{"formula": "UFeGa", "sg": "P-62m", "experiment": "a = 6.731 Å (Fe2P type)", "xc": "DFT-PBEsol", "volumetric mass density [g/cm³]": 12.91, "⟨dNN⟩ [Å]": 2.568, "unit-cell parameter a [Å]": 6.429, "cell length c [Å]": 3.918, "average nearest-neighbor distance around Fe (CN = 9) [Å]": 2.631}
{"formula": "HfSn3S5Se3", "sg": "Pm", "case": "sheet, 1 layer", "xc": "r²SCAN+rVV10+SOC", "harmonic average of the effective mass of holes over crystal directions [m₀]": 0.331}